{"formula": "BaAg2SnSe3Te", "sg": "P1", "case": "-1% biaxial strain in the (001) plane", "xc": "HSE06", "calculated electronic band gap [eV]": 1.0}
{"formula": "Ruddlesden–Popper Sr3V2O7", "sg": "I4/mmm", "case": "+3.6% uniaxial strain along [100]", "xc": "BEEF-vdW", "N(E) within ~0.4 eV of EF [states/eV per atom]": 0.372, "spin polarization ratio near the Fermi energy [%]": 61.93, "largest on-site spin moment [μ_B]": 0.853}
{"formula": "HfAg2BaTeS2Se", "sg": "P1, no. 1", "xc": "HSE06", "electron effective mass [m₀]": 0.91}
{"formula": "AlInPSb", "sg": "P3m1, no. 156", "case": "on the lattice of InGaPSb", "xc": "SevenNet-0 (machine-learned potential)", "K0 [GPa]": 53}